Relaxed structures from a DFT study of interstitial Cu at the As core of the perfect 60° dislocation in GaAs (F-43m)

They can include metastable forms and reference structures, such as a clean host or a free molecule. Learned potentials proposed many of the starting structures, and made any amorphous part.

The defect in the dipole's cell (As288CuGa288, charge -3), relaxed in r2SCAN:
577
Lattice="18.9511 -19.7375 -0.8986 22.6495 19.7375 0.508 0 0 16.0337" pbc="T T T"
As 24.833 -0.432 -0.228
As 23.029 -3.713 0.017
Ga 18.354 -2.886 0.016
Ga 25.333 -2.871 0.009
Ga 23.189 -6.175 0.144
As 16.118 -3.757 0.122
As 20.642 -16.87 0.201
Ga 23.024 -16.037 0.194
As 23.19 -13.569 0.227
Ga 25.555 -12.773 0.242
As 25.608 -10.283 0.226
Ga 20.933 -9.458 0.222
As 20.883 -6.999 0.17
As 27.96 -6.924 0.203
Ga 16.28 -6.191 0.24
As 30.346 -3.44 0.175
Ga 16.121 -16.033 0.263
As 16.276 -13.578 0.327
Ga 18.582 -12.745 0.263
As 18.628 -10.29 0.272
Ga 27.952 -9.441 0.266
Ga 30.301 -5.988 0.279
Ga 14.068 -9.464 0.396
As 14.016 -7.041 0.416
As 11.785 -10.276 0.52
Ga 32.875 -2.737 0.494
Ga 9.483 -6.283 0.636
Ga 11.654 -2.861 0.583
As 7.174 -7.014 0.728
As 9.472 -3.886 0.74
As 40.417 -0.439 0.655
As 33.518 -0.316 0.719
Ga 35.917 0.443 0.671
As 11.26 -0.447 0.815
As 36.464 2.869 0.833
Ga 5.156 -2.848 0.874
As 5.747 -0.454 1.047
Ga 1.181 0.433 1.04
Ga 32.133 3.971 1.011
Ga 34.441 7.053 0.965
Ga 8.256 0.311 1.072
As 8.842 2.753 1.108
As 32.129 6.364 1.067
As 29.895 3.125 1.169
Ga 11.348 3.542 1.215
As 11.306 6.057 1.218
Ga 29.823 10.312 1.172
Ga 13.657 6.925 1.327
Ga 27.565 7.095 1.256
As 13.66 9.443 1.275
As 27.529 9.516 1.266
Ga 25.322 13.59 1.345
Ga 25.457 3.745 1.411
As 18.41 6.147 1.409
As 25.32 6.193 1.356
Ga 20.713 6.979 1.406
As 20.668 9.44 1.379
Ga 16.002 10.268 1.351
Ga 22.97 10.28 1.355
As 23.02 12.736 1.382
As 16.062 12.755 1.354
Ga 18.418 13.555 1.398
As 25.491 16.038 1.419
As 14.615 -0.567 1.534
As 16.281 2.805 1.464
As 23.222 2.859 1.507
Ga 18.565 3.681 1.495
As 18.617 16.018 1.455
Ga 20.985 16.862 1.466
Ga 16.793 0.363 1.746
Ga 23.633 0.417 1.737
As 21.382 -0.444 1.764
As 28.282 -0.356 1.77
As 19.537 -3.724 2.042
Ga 21.809 -2.885 1.994
Ga 30.285 0.889 2.012
As 26.614 -3.658 2.055
Ga 14.992 -2.924 2.141
Ga 28.96 -2.764 2.115
Ga 19.534 -16.029 2.212
Ga 22.041 -12.741 2.232
As 22.095 -10.276 2.228
Ga 24.426 -9.459 2.221
As 17.429 -7.019 2.243
As 24.395 -6.984 2.162
Ga 19.707 -6.175 2.168
Ga 26.72 -6.136 2.183
As 17.198 -16.884 2.252
As 19.71 -13.57 2.259
Ga 15.177 -12.724 2.345
As 29.119 -10.318 2.289
Ga 17.487 -9.461 2.281
As 31.477 -6.892 2.312
As 15.198 -10.289 2.383
Ga 12.883 -6.254 2.448
Ga 10.637 -9.492 2.543
Ga 33.852 -6.123 2.454
As 12.797 -3.847 2.466
As 34.018 -3.642 2.503
As 10.614 -7.09 2.604
Ga 36.446 -2.865 2.566
As 36.975 -0.433 2.666
Ga 39.345 0.419 2.668
Ga 6.072 -6.195 2.76
Ga 8.453 -3.079 2.813
Ga 12.707 0.273 2.754
Ga 32.566 0.72 2.762
As 6.151 -3.768 2.858
Ga 35.456 3.788 2.857
As 35.536 6.215 2.945
As 2.263 -0.423 3.031
Ga 4.652 0.414 3.029
As 33.167 3.081 2.981
As 5.208 2.847 3.087
Ga 7.656 3.608 3.109
As 7.761 6.104 3.15
Ga 30.995 7.128 3.095
As 9.048 -0.725 3.154
As 12.614 2.731 3.204
Ga 28.768 3.918 3.187
As 28.716 6.328 3.243
Ga 10.138 6.893 3.228
As 30.967 9.531 3.152
Ga 12.489 10.318 3.261
Ga 26.393 10.316 3.286
As 26.424 12.749 3.332
As 26.606 2.916 3.42
Ga 14.98 3.578 3.409
As 14.869 6.082 3.352
As 21.887 6.157 3.415
Ga 17.194 6.943 3.398
Ga 24.164 7.008 3.364
As 17.174 9.425 3.362
As 24.114 9.458 3.35
Ga 19.5 10.253 3.383
As 19.564 12.72 3.399
Ga 21.89 13.56 3.396
Ga 24.419 16.886 3.437
As 19.778 2.848 3.523
Ga 22.048 3.699 3.496
As 22.086 16.018 3.46
Ga 20.202 0.405 3.748
Ga 27.059 0.496 3.725
As 17.965 -0.457 3.796
As 24.835 -0.432 3.782
As 23.029 -3.713 4.025
Ga 18.359 -2.895 4.034
Ga 25.333 -2.871 4.019
As 20.644 -16.866 4.206
Ga 23.027 -16.037 4.194
As 23.189 -13.568 4.234
Ga 25.554 -12.775 4.249
As 25.607 -10.284 4.234
Ga 20.93 -9.455 4.23
As 20.881 -6.997 4.179
As 27.959 -6.926 4.212
Ga 23.188 -6.175 4.152
As 16.13 -3.774 4.165
As 30.345 -3.441 4.184
Ga 16.117 -16.031 4.268
As 16.274 -13.577 4.334
Ga 18.579 -12.741 4.27
As 18.625 -10.288 4.279
Ga 27.953 -9.442 4.275
Ga 16.286 -6.2 4.257
Ga 30.301 -5.99 4.288
Ga 14.071 -9.476 4.408
As 14.024 -7.058 4.429
As 11.224 -0.598 4.429
As 11.783 -10.276 4.523
Ga 11.699 -2.985 4.477
Ga 32.872 -2.739 4.501
Ga 9.486 -6.342 4.646
As 7.171 -7.033 4.738
As 40.421 -0.437 4.661
As 33.511 -0.318 4.725
Ga 35.908 0.443 4.675
As 9.505 -3.959 4.764
As 36.461 2.869 4.839
Ga 5.163 -2.852 4.888
Ga 1.19 0.436 5.038
Ga 32.133 3.969 5.018
Ga 34.44 7.053 4.97
As 5.691 -0.436 5.062
Ga 8.117 0.338 5.108
As 8.808 2.742 5.134
As 32.129 6.362 5.074
As 29.896 3.122 5.177
Ga 11.351 3.405 5.241
As 11.315 5.974 5.241
Ga 29.818 10.296 5.18
Ga 13.647 6.902 5.331
Ga 27.563 7.09 5.264
As 13.656 9.428 5.281
As 27.525 9.509 5.275
Ga 25.456 3.743 5.419
As 18.399 6.127 5.415
As 25.318 6.191 5.364
Ga 20.703 6.968 5.413
As 20.665 9.432 5.386
Ga 15.997 10.261 5.357
Ga 22.969 10.277 5.362
As 16.06 12.749 5.362
As 23.023 12.734 5.389
Ga 18.415 13.552 5.405
Ga 25.326 13.593 5.352
As 25.495 16.042 5.428
As 14.439 -0.647 5.49
As 16.241 2.78 5.468
As 23.222 2.857 5.515
Ga 18.538 3.654 5.496
As 18.615 16.017 5.463
Ga 20.983 16.863 5.473
Ga 16.63 0.311 5.718
As 21.401 -0.45 5.782
As 28.283 -0.357 5.778
Ga 23.646 0.417 5.752
Ga 21.816 -2.891 6.009
Ga 30.286 0.888 6.025
As 19.543 -3.727 6.059
As 26.615 -3.658 6.064
Ga 28.961 -2.765 6.124
Ga 19.529 -16.024 6.215
Ga 22.037 -12.737 6.237
As 22.093 -10.272 6.234
Ga 24.424 -9.457 6.227
As 24.394 -6.982 6.17
Ga 19.71 -6.178 6.182
Ga 26.72 -6.137 6.192
Ga 14.981 -2.913 6.174
As 17.193 -16.881 6.258
As 19.706 -13.566 6.265
As 29.12 -10.332 6.293
Ga 17.488 -9.467 6.295
As 17.433 -7.026 6.259
As 31.475 -6.898 6.319
Ga 15.179 -12.73 6.357
As 15.201 -10.298 6.395
Ga 12.875 -6.26 6.449
Ga 33.849 -6.126 6.46
As 12.785 -3.856 6.46
As 34.013 -3.644 6.509
Ga 10.639 -9.514 6.556
As 10.616 -7.118 6.621
Ga 36.438 -2.866 6.57
As 36.963 -0.433 6.668
Ga 39.327 0.423 6.662
Ga 6.076 -6.197 6.766
Ga 8.473 -3.084 6.806
Ga 32.568 0.719 6.773
As 6.165 -3.767 6.864
Ga 35.457 3.787 6.865
As 2.253 -0.416 7.041
As 33.168 3.08 6.989
As 35.536 6.213 6.952
As 9.078 -0.724 7.121
Ga 4.633 0.433 7.062
As 5.197 2.86 7.101
Ga 7.647 3.617 7.136
Ga 30.993 7.12 7.103
Ga 28.768 3.914 7.196
As 7.758 6.107 7.161
Ga 10.144 6.873 7.226
As 30.965 9.522 7.16
As 12.675 2.652 7.282
As 28.714 6.324 7.252
Ga 12.488 10.311 7.266
Ga 26.392 10.314 7.293
As 26.426 12.748 7.339
Ga 13.199 0.159 7.388
As 26.606 2.913 7.428
Ga 14.981 3.608 7.419
As 14.876 6.099 7.361
As 21.883 6.153 7.421
Ga 17.201 6.948 7.405
Ga 24.161 7.005 7.371
As 17.177 9.428 7.369
As 24.112 9.456 7.358
Ga 19.503 10.255 7.39
As 19.566 12.721 7.405
Ga 21.892 13.561 7.402
Ga 24.419 16.889 7.444
As 19.769 2.843 7.526
Ga 22.042 3.694 7.5
As 22.086 16.019 7.465
Ga 20.177 0.398 7.734
Ga 27.065 0.494 7.737
As 17.926 -0.464 7.751
As 24.843 -0.434 7.793
As 23.034 -3.717 8.038
Ga 18.355 -2.892 8.046
Ga 25.337 -2.873 8.029
As 20.631 -16.864 8.209
Ga 23.011 -16.021 8.202
As 23.184 -13.558 8.239
As 25.606 -10.278 8.24
Ga 20.931 -9.459 8.242
As 20.883 -7 8.192
As 27.961 -6.929 8.217
Ga 23.19 -6.178 8.163
As 16.129 -3.784 8.167
As 30.346 -3.443 8.191
Ga 16.119 -16.031 8.281
As 16.273 -13.576 8.349
Ga 25.55 -12.766 8.257
Ga 18.58 -12.745 8.282
As 18.625 -10.291 8.293
Ga 27.955 -9.447 8.279
Ga 16.282 -6.213 8.271
Ga 30.301 -5.992 8.295
Ga 14.07 -9.482 8.417
As 14.019 -7.064 8.432
As 11.176 -0.637 8.429
As 11.784 -10.287 8.536
Ga 11.657 -3.019 8.469
Ga 32.873 -2.738 8.511
As 7.162 -7.044 8.747
Ga 9.476 -6.361 8.653
As 40.388 -0.437 8.656
As 33.516 -0.317 8.737
Ga 35.914 0.444 8.688
As 9.474 -3.979 8.774
As 36.462 2.871 8.85
Ga 5.161 -2.854 8.89
Ga 1.137 0.445 9.025
Ga 32.134 3.966 9.027
Ga 34.441 7.044 8.982
As 5.691 -0.439 9.068
Ga 8.135 0.326 9.09
As 8.816 2.739 9.142
As 32.129 6.358 9.083
As 29.896 3.119 9.186
Ga 11.364 3.422 9.246
Ga 29.814 10.287 9.186
As 11.317 5.981 9.253
Ga 13.651 6.908 9.341
Ga 27.56 7.085 9.271
As 13.656 9.431 9.29
As 27.52 9.504 9.283
Ga 25.454 3.74 9.425
As 18.406 6.138 9.424
As 25.315 6.188 9.371
Ga 20.71 6.973 9.421
As 20.667 9.436 9.394
Ga 15.998 10.261 9.364
Ga 22.97 10.279 9.37
As 16.058 12.749 9.368
As 23.022 12.735 9.397
Ga 18.413 13.552 9.41
Ga 25.325 13.59 9.358
As 25.494 16.039 9.431
As 16.258 2.814 9.476
As 23.219 2.856 9.52
Ga 18.558 3.67 9.507
As 18.607 16.016 9.467
Ga 20.972 16.861 9.473
As 14.471 -0.563 9.575
Ga 16.7 0.364 9.7
As 21.387 -0.45 9.773
As 28.288 -0.359 9.788
Ga 23.636 0.415 9.752
Ga 21.813 -2.889 10.015
Ga 30.289 0.887 10.038
As 19.538 -3.726 10.067
As 26.618 -3.659 10.072
Ga 14.949 -2.935 10.138
Ga 28.964 -2.767 10.133
Ga 19.532 -16.031 10.229
As 22.095 -10.276 10.246
Ga 24.426 -9.459 10.238
As 24.397 -6.985 10.18
Ga 19.708 -6.179 10.191
Ga 26.722 -6.137 10.197
As 17.196 -16.885 10.27
As 19.709 -13.572 10.276
Ga 22.039 -12.741 10.251
As 29.119 -10.327 10.301
Ga 17.486 -9.467 10.307
As 17.429 -7.025 10.274
As 31.477 -6.895 10.327
Ga 15.176 -12.721 10.371
As 15.194 -10.284 10.415
Ga 12.878 -6.269 10.454
Ga 33.851 -6.124 10.469
As 12.76 -3.862 10.455
As 34.017 -3.643 10.518
Ga 10.638 -9.515 10.565
As 10.614 -7.118 10.63
Ga 36.444 -2.865 10.582
As 36.972 -0.434 10.682
Ga 39.341 0.419 10.684
Ga 6.072 -6.202 10.774
Ga 8.46 -3.084 10.815
Ga 32.571 0.72 10.784
As 6.153 -3.772 10.87
Ga 35.458 3.787 10.878
As 2.183 -0.418 11.016
Ga 4.526 0.452 11.003
As 33.168 3.082 11
As 35.536 6.214 10.966
As 5.183 2.86 11.094
Ga 7.64 3.622 11.137
Ga 30.993 7.119 11.111
As 8.987 -0.705 11.155
Ga 28.767 3.913 11.203
As 7.753 6.113 11.163
Ga 10.139 6.879 11.235
As 30.964 9.52 11.168
As 12.681 2.72 11.316
As 28.713 6.322 11.259
Ga 12.488 10.314 11.275
Ga 26.391 10.313 11.303
As 26.421 12.747 11.347
As 26.605 2.913 11.435
Ga 15.011 3.631 11.444
As 14.883 6.114 11.373
As 21.886 6.156 11.43
Ga 17.209 6.958 11.415
Ga 24.163 7.006 11.38
As 17.178 9.434 11.378
As 24.112 9.456 11.366
Ga 19.504 10.257 11.398
As 19.562 12.722 11.412
Ga 21.886 13.559 11.408
Ga 24.398 16.882 11.44
Ga 13.255 0.295 11.466
As 19.778 2.85 11.537
Ga 22.049 3.697 11.51
As 22.071 16.016 11.467
Ga 20.187 0.404 11.735
Ga 27.061 0.493 11.741
As 17.933 -0.452 11.753
As 24.838 -0.434 11.795
As 23.033 -3.716 12.043
Ga 18.35 -2.885 12.048
Ga 25.336 -2.873 12.035
As 20.64 -16.869 12.223
Ga 23.02 -16.039 12.216
Ga 20.933 -9.46 12.25
As 20.884 -7.001 12.198
As 27.96 -6.923 12.225
Ga 23.191 -6.178 12.17
As 16.11 -3.754 12.159
As 30.348 -3.441 12.202
Ga 16.12 -16.035 12.289
As 23.189 -13.57 12.252
Ga 25.552 -12.773 12.268
Ga 18.582 -12.748 12.291
As 18.629 -10.295 12.3
As 25.607 -10.282 12.25
Ga 27.952 -9.437 12.283
Ga 16.271 -6.193 12.275
Ga 30.303 -5.989 12.303
As 11.212 -0.686 12.274
As 16.276 -13.579 12.355
Ga 14.063 -9.452 12.438
As 14.002 -7.023 12.466
Ga 11.647 -3.068 12.491
Ga 32.877 -2.739 12.519
As 11.783 -10.275 12.551
Ga 9.47 -6.359 12.66
As 40.415 -0.44 12.678
As 33.518 -0.318 12.746
Ga 35.916 0.441 12.698
As 7.156 -7.048 12.755
As 9.448 -3.98 12.788
Ga 5.127 -2.867 12.888
As 36.463 2.868 12.859
As 5.51 -0.429 12.999
Ga 7.852 0.34 13.039
Ga 32.133 3.971 13.038
Ga 34.441 7.054 12.994
Ga 1.179 0.436 13.063
As 8.77 2.707 13.133
As 32.129 6.365 13.094
As 29.895 3.124 13.196
Ga 29.813 10.285 13.194
Ga 11.348 3.427 13.29
As 11.307 5.99 13.262
Ga 27.561 7.085 13.279
As 13.656 9.434 13.299
As 27.519 9.502 13.292
Ga 25.456 3.74 13.435
As 18.412 6.148 13.434
As 25.316 6.187 13.38
Ga 13.648 6.911 13.355
Ga 20.715 6.978 13.43
As 20.668 9.439 13.402
Ga 15.999 10.265 13.374
Ga 22.969 10.278 13.378
As 23.014 12.733 13.403
As 16.06 12.753 13.378
Ga 18.416 13.554 13.421
Ga 25.314 13.587 13.365
As 25.466 16.035 13.432
As 16.275 2.829 13.494
As 23.221 2.857 13.53
Ga 18.571 3.682 13.519
As 18.615 16.017 13.479
Ga 20.983 16.861 13.489
As 14.497 -0.519 13.586
Ga 16.73 0.383 13.715
As 21.391 -0.447 13.777
As 28.283 -0.355 13.796
Ga 23.64 0.416 13.757
Ga 21.812 -2.887 14.018
Ga 30.286 0.89 14.043
As 19.538 -3.724 14.067
As 26.616 -3.658 14.081
Ga 14.941 -2.911 14.141
Ga 28.962 -2.763 14.142
Ga 19.535 -16.032 14.24
Ga 24.427 -9.458 14.247
As 24.396 -6.984 14.188
Ga 19.708 -6.177 14.194
Ga 26.722 -6.137 14.208
As 17.198 -16.885 14.278
As 19.711 -13.573 14.285
Ga 22.042 -12.743 14.259
As 22.097 -10.278 14.253
As 29.115 -10.307 14.305
Ga 17.488 -9.464 14.309
As 17.43 -7.02 14.27
As 31.478 -6.891 14.337
Ga 15.178 -12.725 14.374
As 15.199 -10.289 14.413
Ga 12.859 -6.189 14.495
Ga 33.853 -6.123 14.479
As 12.731 -3.756 14.539
As 34.018 -3.642 14.529
Cu 10.953 -0.349 14.525
Ga 10.641 -9.49 14.578
As 10.613 -7.087 14.646
Ga 36.446 -2.865 14.592
As 36.976 -0.435 14.692
Ga 39.345 0.417 14.693
Ga 6.042 -6.227 14.779
Ga 8.369 -3.081 14.805
Ga 32.569 0.719 14.79
As 6.093 -3.813 14.871
Ga 35.457 3.787 14.885
As 8.707 -0.72 14.967
As 33.168 3.082 15.008
As 35.537 6.214 14.973
As 2.25 -0.42 15.063
Ga 4.633 0.42 15.104
As 5.196 2.85 15.116
Ga 7.644 3.605 15.14
Ga 30.996 7.131 15.122
Ga 28.768 3.92 15.213
As 7.756 6.104 15.175
Ga 10.127 6.911 15.231
As 30.969 9.535 15.179
As 12.688 2.723 15.326
As 28.716 6.33 15.269
Ga 12.49 10.319 15.283
Ga 26.381 10.3 15.311
As 26.606 2.916 15.445
As 14.89 6.122 15.382
As 21.884 6.154 15.44
Ga 17.213 6.966 15.425
Ga 24.16 7.001 15.389
As 17.182 9.441 15.387
As 24.104 9.448 15.376
Ga 19.508 10.262 15.407
As 19.567 12.727 15.423
As 26.398 12.728 15.355
Ga 21.893 13.564 15.42
Ga 13.2 0.243 15.483
As 19.78 2.85 15.549
Ga 15.007 3.635 15.454
Ga 22.049 3.697 15.52
As 22.086 16.02 15.483
Ga 24.418 16.887 15.464
Ga 20.195 0.404 15.742
As 17.948 -0.45 15.77
Ga 27.057 0.496 15.751
